ZnSiN2 (Ima2) by SCAN (remark: doubtful) → density of states within about 0.2 eV of the Fermi energy 0.027 states/eV per atom
Zr₃Ge₃Si₆N₁₆ (P1, #1) by HSE06@PBE → calculated smallest direct gap 4.199 eV
In4P2BiSb (R3m) by MACE-MPA-0 (machine-learned potential) → bulk modulus 45 GPa
ScB₂N₃ (Cm, #8), (001) biaxial strain, ε = +1% by PBE → atomic volume 9 Å³ per atom
InBSb₂ (P-4m2, #115) by PBEsol → formation energy from the elements 0.4 eV per atom
SiO2 (P1) by PBEsol → electron effective mass 0.59 m_0 [lab value: SiO2 (amorphous): electron mass 0.5 m_e (film, tunnelling effective mass, thermally grown thin oxide, Fowler-Nordheim tunnelling)]
LaCuS₂ (P2₁/c, #14), +2% [010] uniaxial strain, lateral dimensions fixed by PBEsol → electron effective mass 0.46 m_0
BP (P-6m2) by rev-vdW-DF2 → elastic stiffness constant C33 27.23 GPa, elastic stiffness constant C44 6.31 GPa